* wurtzite AlN, N_i-Ge_Al, charge -1, spin 1/2, about Cs symmetry, nucleus: N with 4 Al at 1.87 to 1.90 Å, 3.24 Å from the atom with the most spin: DFT-HSE06 (remark: this charge is never the stable one) principal ¹⁴N hyperfine value (smallest in size) 8.54 MHz, principal ¹⁴N hyperfine value (middle in size) 8.59 MHz, principal ¹⁴N hyperfine value (largest in size) 12.0 MHz, core-polarization part of the isotropic ¹⁴N hyperfine coupling -0.79 MHz
* beta-Si3N4 (P63/m), Hf on Si's site next to Si on N's site, charge -2, spin 1/2, on the N site with 3 Si at a mean 1.74 Å, about C1 symmetry, nucleus: N with 3 Si at 1.74 to 1.75 Å, 2.79 Å from the atom with the most spin: DFT-HSE06 principal ¹⁴N hyperfine value (smallest in size) 8.95 MHz, principal ¹⁴N hyperfine value (middle in size) 9.05 MHz, principal ¹⁴N hyperfine value (largest in size) 15.3 MHz, core-polarization part of the isotropic ¹⁴N hyperfine coupling -1.89 MHz
* wurtzite GaN (P63mc), F on N's site next to Mn on Ga's site, charge +2, spin 2, about Cs symmetry, nucleus: N with 1 Mn at 1.92 Å and 3 Ga at 1.97 to 1.98 Å, 1.92 Å from the atom with the most spin: DFT-HSE06 principal ¹⁴N hyperfine value (smallest in size) -1.37 MHz, principal ¹⁴N hyperfine value (middle in size) -1.65 MHz, principal ¹⁴N hyperfine value (largest in size) -6.43 MHz, core-polarization part of the isotropic ¹⁴N hyperfine coupling 1.23 MHz